Simulation summary

## CoSb6Te2 in P-62m, no. 189
PET-OMat-S (machine-learned potential) results
remark: without LO-TO splitting
top zone-centre optical mode: 138 1/cm

## perovskite KNiF3 in Pm-3m, +1.6% biaxial strain in the (001) plane, other dimensions held
RPBE results
remark: doubtful; without LO-TO splitting
top zone-centre optical mode: 363 1/cm
lab value: unstrained KNiF3 (cubic perovskite, Pm-3m): highest zone-centre phonon = 458 cm⁻¹ (highest of three infrared-active f1u modes, infrared absorption)